When Bi2O2Te [I4/mmm] is calculated with DFT-r2SCAN, the energy of formation is -0.95 eV per atom.